First-principles data

When the band of the symmetric Si-Cl stretch of Cl bonded to Si (mixed with the Si-Si stretch of Si bonded to three Cl and Si; motion of the slab's own bonds; one mode per cell) at the reacting site after the step SiCl2(g) + Cl* → SiCl3* (at a surface Si atom) on Cl-covered Si(001)-2×1 (2.4 nm² cell) is calculated with r2SCAN+rVV10 (remark: not checked against measurements; the product may have lower forms; less sure, as it couples to atoms that were held), the infrared intensity (per cell, field normal to the surface) is 2.7 km/mol.
When the band of the O-H stretch of weakly hydrogen-bonded OH bonded to Si (one mode per cell) at the reacting site before the step Ta-O-H* + HfCl4 → Ta-O-HfCl3* + HCl (earlier: TaCl5 binds at O-H and loses Cl as HCl, then H2O replaces the grafted group's Cl with OH, releasing HCl (four times)) on α-cristobalite SiO2(101) with 4.9 single silanols per nm² (1.6 nm² cell) is calculated with PBEsol (remark: not checked against measurements), the infrared intensity (per cell, field normal to the surface) is 12 km/mol.
We ran PBEsol on the band of the symmetric N-H stretch of weakly hydrogen-bonded NH2 bonded to Hf and Si (2 modes per cell) at the reacting site after the step N-HfCl3* + N2H4 → N-HfCl2(NHNH2)* + HCl (earlier: HfCl4 binds at N-H and loses Cl as HCl) on β-Si3N4(0001) with 6.0 NH2 and 6.0 NH per nm² (1.5 nm² cell) (remark: not checked against measurements; the product may have lower forms; rough, from few k-points) and found that its infrared intensity (per cell, summed over both in-plane directions) is 330 km/mol.
When the band of the Zr-O stretch of O bonded to two Zn and Zr (mixed with the symmetric Zn-O stretch of O bonded to two Zn and Zr; one mode per cell) at the reacting site after the step O-ZrCl3* + H2O → O-ZrCl2(OH)* + HCl (earlier: ZrCl4 binds at O-H and loses Cl as HCl) on InGaZnO4 (amorphous, surface OH: 6.9 nm⁻²) (cell area 1.2 nm²) is calculated with PBEsol (remark: not checked against measurements; one small patch, and a learned potential made the glass; other bonds also changed, which the equation doesn't show; the product may have lower forms), the infrared intensity (per cell, field normal to the surface) is 110 km/mol.